With r2SCAN, we obtain for an O atom (bonded to 3 In; 2.37 Å from the defect) at an O vacancy (charge +2; the missing O was bonded to 4 In; nearest metals In at 2.0 Å, In at 2.2 Å, In at 2.3 Å, In at 2.3 Å and Ga at 3.4 Å) in amorphous mixed oxide of indium, gallium and zinc in the atomic proportions 10:1:1 (remark: not checked against measurements; a learned potential made the glass; without the cell's charged background, about 0.2 eV higher per unit of positive charge; with the core hole its sign may differ) an initial-state O 1s binding-energy shift (relative to its element's mean in the defect-free film) of 0.27 eV and an initial-state O 1s binding-energy shift (relative to the same atom without the defect) of 0.29 eV.
With DD-RSH-CAM, we obtain for Cu at the Sb position in monoclinic BiSbTe$_3$ (P2/m, No. 10) (an ordered alloy) (remark: a further charge may be stable; this method missed its lab check) a highest stable charge of 0.00 e and a lowest stable charge of -2 e.
With DD-r2SCAN, we obtain for Al at the Zn position next to a vacant In site in monoclinic indium gallium zinc oxide (InGaZnO$_4$) (P2/m, No. 10) (with its cations ordered, on the In site with 6 O neighbours at a mean 2.19 Å, net spin 1 μB at charge +1 and 2 μB at charge 0, in a metastable form at charge +1) (remark: the same atoms are lower as another defect; may be a broken-symmetry spin state; one charge is never the lowest (negative U); the spin is unsure; such values missed their lab check) an emission width at 0 K (electron capture at charge +1) of 0.51 eV.
With PW6B95-D3(BJ)//ωB97X-D3(BJ), we obtain for the gas-phase ligand exchange Ir(acac)(cod) + TiCl4 → Ir(cod)Cl + Ti(acac)Cl3 (acac: acetylacetonate, cod: 1,5-cyclooctadiene) (remark: not checked against measurements) a transition-state enthalpy at 298 K (relative to the separated reactants, singlet path, step 2 of 2) of -13.4 kJ/mol.